DFT results

According to HSE06 hybrid DFT, the (La_Hf + C_O) complex in Hf1 O4 Zr1 (Pc, monoclinic) (polar orthorhombic phase, Hf and Zr in alternate (001) planes, charge 0, spin 1/2, on the O site with 2 Hf and 2 Zr at a mean 2.19 Å, about C1 symmetry, nucleus: La with 7 O at 2.29 to 2.79 Å and 1 C at 2.58 Å, part of the defect, 2.58 Å from the atom with the most spin) (remark: this charge is never the stable one) has a spin density integrated over the atom's Voronoi cell of 0.017 electrons, an integrated p spin density inside the atomic PAW sphere of 0.002 electrons, a d-orbital spin population in the atom's PAW sphere of 0.006 electrons and a f-orbital spin population in the atom's PAW sphere of 0.003 electrons.

According to r2SCAN + Kubo-Greenwood on PBEsol geometries, randomly distributed substitutional Cu on Ti sites in N1 Ti1 (Fm-3m, cubic) (Ti-site fraction 6%, overall site fraction 2.9/100, no phonons, direction-averaged) has a ρ_res of 22.2 micro-ohm cm and a residual resistivity per unit defect concentration of 7.7 μΩ cm per % of sites.

According to r2SCAN meta-GGA, the recoil ejection of MoCl from the surface of initially adsorbate-free Mo(110) slab with Cl added at an areal density of 7.2 nm⁻² (outward normal recoil on the MoCl moiety as a whole, bridging ligands shared with neighbours included, surface coordination 10 Mo-Mo/1 Mo-Cl/2 Cl-Mo, Mo 1.90 Å down from the highest atom, 0.84 nm² surface cell, 0 K) has a mean Bader charge ⟨q_Cl⟩ of its bonding partners before the recoil of -0.58 e and a mean Bader charge ⟨q_Mo⟩ of its bonding partners before the recoil of 0.16 e.

At the rev-vdW-DF2//r2SCAN+rVV10 level, the etch step (*O)2SiF2 + HF(g) + NH3(g) → (*O)SiF3 + *OH + NH3(g) (HF breaking the Si-O back bond, with NH3 as the proton's relay; once the site has reacted with 1 HF) on a-SiO2 with a surface fluorine concentration of 4.1 at./nm² (fourfold-coordinated Si, initially 1.56/1.57 Å from its F neighbors and 1.60/1.60 Å from its O neighbors, 1.60 Å bond dissociates, 1.45 nm² simulation cell) (remark: r2SCAN+rVV10 missed its lab check on barriers; one patch of a glass that a learned potential made; one site of one small amorphous model; the surface is metastable, as it has a lower form) shows a barrier from an intermediate, ΔEa of 0.28 eV, an E(TS) − E(separated reactants) of -1.04 eV, an Ea,rev (from an intermediate) of 0.43 eV and an overall activation barrier including desorption (largest uphill energy difference from any state to a later one) of 0.84 eV.